## tetragonal MnNbBaAs2 (space group I-4m2)
GGA-PBE results
electronic DOS in a window of about ±0.2 eV centered on the Fermi energy: 0.469 states/eV per atom
spin polarisation near the Fermi level: -29.04 %
maximum local spin moment: 3.224 μB